Calculated properties

r²SCAN with a full core hole predicts that an O atom (neighbours Ga at 1.86 Å (which has 4 O), Zn at 1.96 Å (4 O), In at 2.31 Å (6 O), In at 2.35 Å (5 O)) in amorphous InGaZnO4 (cooled at 270 K/ps) (defect-free, quenched sample 3, 1 eV broadening, energy scale calibrated to ZnO's measured peak) (remark: such values missed their lab check; a learned potential made the glass) has an oxygen K-edge XAS onset (0.25 Mb cross-section threshold) of 532.23 eV, a centroid energy of the O K-edge absorption spectrum between 528 and 548 eV of 538.28 eV, an energy position of peak 1 of 3 in the O K-edge X-ray absorption near-edge structure of 535.5 eV, an O K-edge NEXAFS peak energy (2nd peak out of 3) of 541.7 eV and a photon energy at the 3rd of 3 O K-edge absorption maxima of 546.0 eV.